crystal; symmetry; theory; remark; formation energy [eV/atom]
SrLa2Cu6; P6/mmm; AM05; doubtful: it includes the strain energy of another functional's geometry; -0.03
potassium palladium hydride K2PdH6; Fm-3m; PET-MAD-S 1.6 (machine-learned potential); -; -0.26